Calculated properties

Q: What does rev-vdW-DF2 give for the reaction H2O* + I* → HI* + OH* on Rh(111) (remark: this method missed its lab check; the top lies below the separated reactants or products)?
A: The activation barrier from the separately adsorbed reactants is 1.96 eV.